{"formula": "otherwise hydrogen-terminated Si(110) surface", "case": "band of the umbrella of GeH3 bonded to Si (one mode per cell) at the reacting site before the step GeH3* → GeH* + H2(g) (at two bonded surface atoms (Si-GeH3 and Si-H)), 1.3 nm² supercell", "xc": "rev-vdW-DF2", "harm. freq. [cm^-1]": 757}
{"formula": "hydroxylated (101) face of α-cristobalite SiO2 with 4.9 OH nm⁻² present as single silanols", "case": "band of the bend of OH bonded to Si (mixed with the motion of the slab's own bonds; the 3rd highest in wavenumber of 3 such; one mode per cell) at the reacting site after the step O-H* + HfCp(NMe2)3 → O-Hf(C5H5)(NMe2)2* + HNMe2, 1.6 nm² supercell", "xc": "r2SCAN+rVV10", "remark": "such values missed their lab check in r2SCAN+rVV10; the product may have lower forms", "harm. freq. [cm^-1]": 986}